We ran r2SCAN+U on Ca$_2$CoO$_6$W in #146 and found that its per-atom electron population of the occupied Co(3d) states is 7.2, its centroid of the occupied Co 3d PDOS (E$_{VBM}$ = 0) is -2.53 eV, its per-atom electron population of the occupied W(5d) states is 3.0, its centroid of the occupied W 5d PDOS (E$_{VBM}$ = 0) is -5.09 eV, its per-atom electron population of the occupied O(2p) states is 5.1 and its centroid of the occupied O 2p PDOS (E$_{VBM}$ = 0) is -3.11 eV.